Calculations on a neutral thallium vacancy (10-fold site) in Tl$_3$CoCl$_5$ [I4/mcm] (supercell size: 36 atoms) with DFT (r2SCAN) yield an average outward displacement of the defect's nearest neighbors of 0.119 Å and a maximum change in position of a host atom of 0.313 Å.
With HISS, we obtain for lead substituting for cobalt in D019 MoCo$_3$ [P6$_3$/mmc] (1 out of 18) a DOS within ~0.4 eV of E$_F$ of 0.393 states/eV per atom, a spin polarisation of the electronic states near the Fermi level of 10.09 %, a total magnetization of the cell of 32.79 μ_B and a maximum spin magnetic moment on a single atom of 2.195 μ_B.